Simulation summary

| Crystal | Symmetry | Functional | Formation energy from the elements [eV per atom] |
|---|---|---|---|
| Ta3Sr5SbO15 | P3m1 | DFT (r2SCAN) | -3.10 |